crystal & symmetry & system & theory & lattice constant a [Å] & lattice constant c [Å] & density [g/cm³] & mean distance to the nearest neighbour [Å] & shortest distance from Al to its first shell of neighbours [Å] & longest distance from Al to its first shell of neighbours [Å] \\
\hline
Hf2Ti2Al3 & #191 & uniaxial strain ∥ [1-100]: +3% & r2SCAN meta-GGA & 5.356 & 5.121 & 7.088 & 2.663 & 2.610 & 3.006 \\